Compound & Symmetry & Case & Method & Remark & Result \\
\hline
ordered Hg₀.₂₅Zn₀.₇₅S & Pmn2₁ & - & the study of doping limits (r2SCAN+rVV10, against HSE06's band edges) & - & n-type doping limit below the conduction-band bottom 0.326 eV; p-type doping limit above the valence-band top -0.25 eV \\
Ac1 N2 & C2/c & - & HSE06 hybrid DFT & - & calculated band gap 0.00 eV \\
half-Heusler ZrRhSb & - & - & r2SCAN meta-GGA & - & bulk modulus 149 GPa \\
As4 In2 Sn1 Zn1 & I4̄2m & - & HSE06 with spin-orbit coupling & - & band gap with spin-orbit coupling in HSE06 0.43 eV; split-off energy of the valence edge in HSE06 0.380 eV; spin splitting at the valence edge in HSE06 0.000 meV; linear coefficient of the valence edge's spin splitting in HSE06 0.08 eV Å; share of Rashba's pattern in the valence edge's spins in HSE06 0.00 %; spin splitting at the conduction edge in HSE06 0.000 meV \\
Br1 Cs1 O4 & I4₁/amd & - & r2SCAN+rVV10 & - & density 3.96 g/cm³; energy above competing phases 244 meV/atom; cohesive energy 2.76 eV/atom \\
Pt3 Si1 Y4 & Pmm2 & - & r2SCAN meta-GGA & - & formation energy -1.22 eV/atom \\
ZnBeTe2 & P-4m2 & neutral Te vacancy & r2SCAN meta-GGA & - & change of the net moment by a vacancy 0.00 μB \\
Co3 Zr7 & P6₃mc & (101̄0) surface plane & r2SCAN meta-GGA & - & adsorption energy of whole H2 in r2SCAN -0.31 eV \\
Cs3GeTe3 & C2/c & (31-1) surface & r2SCAN+rVV10 & may be polar & surface energy 0.33 J/m2 \\
Be1 Ge1 Te4 Tl2 & I4̄2m & - & r2SCAN meta-GGA & - & density 6.80 g/cm³; energy above competing phases 22 meV/atom; cohesive energy 2.90 eV/atom \\
Ba16 I48 Mn7 Sn1 & P1̄ & - & r2SCAN+U+rVV10 & - & bulk modulus 21 GPa \\
Cu3 Ga1 & P6₃/mmc & (0001) surface plane & the study of adsorption in the RPA (on RPBE's orbitals and structures) & - & energy of CO on one atom less that at its best other site, in the RPA -0.06 eV \\
Er1 N2 Nb1 & P6₃/mmc & - & r2SCAN meta-GGA & 4f moments left out & magnetic moment 0.00 μB/atom \\
argyrodite-type Ag₇AsS₆ & - & - & r2SCAN meta-GGA & - & electrons' distance to the next band at their edge 0.62 eV; holes' least distance to the next band, among the states near their edge 0.00 eV; hole mass in the lightest direction 4.31 mₑ; hole mass in the heaviest direction 4.31 mₑ; distance from the holes' edge to the other spin's 0.00 eV; holes' distance to the next band at their edge 0.00 eV \\
Ag3 Br6 Gd1 & C2 & (101̄) surface plane & the study of adsorption in HSE06 (starting from r2SCAN+rVV10's structures) & - & adsorption energy of CO by HSE06 -0.305 eV \\
Ba3GaN3 & P63/m & - & r2SCAN+rVV10 & - & shear modulus 25 GPa; Young's modulus 64 GPa \\